## rhombohedral Ca₄MgSe₅ (R3̄m), neutral interstitial oxygen atom (Oᵢ), 30-atom cell, from the pure elements
HSE06 results
remark: doubtful: it includes the strain energy of another functional's geometry
E_f: -1.02 eV

## (001)-oriented monoclinic Mg₂BN₂Br surface (C2/c), 12.2 Å film
HSE12s results
E_vac − E_CBM: 2.44 eV